Simulation summary

TaWRe2P4 (Fmm2) by PET-OMat-S (machine-learned potential) -> minimum optical phonon frequency ω_min at the Γ point (imaginary modes negative) 71.32 cm-1
Li2Sc2STe3 (C2) by DFT-PBEsol -> minimum optical phonon frequency ω_min at the Γ point (imaginary modes negative) 43.36 cm-1, ε_∞ (isotropic average) 5.965, long-wavelength refractive index n_∞ averaged over polarisation directions 2.442